Calculated properties

| compound | system | functional | remark | isotropic hf interaction constant a of ⁶⁹Ga [MHz] | anisotropic part (A∥ − a_iso)/2 of the ⁶⁹Ga hyperfine interaction [MHz] |
|---|---|---|---|---|---|
| wurtzite gallium(III) nitride | Au_Ga, charge 0, spin 1, about Cs symmetry, nucleus: Ga with 4 N at 1.93 to 1.96 Å, 3.12 Å from the atom with the most spin, mean of 2 alike | DD-PBE0 on HSE06 geometries | the ground state is unsure; rough, as it's sensitive to the k-mesh; the isotropic part lacks core polarization | -7.27 | 1.28 |